First-principles data

compound & system & functional & remark & ¹⁷O quadrupole coupling constant (C_Q) [MHz] \\
\hline
a-InGaZnO$_4$ model prepared by cooling at 3 K/ps & O atom (bonded to 2 In, 1 Ga and 1 Zn at 1.85 to 2.29 Å), quenched, defect-free, sample ID 2 & LAK on r2SCAN geometries & such values missed their lab check; a learned potential made the glass & 4.06 \\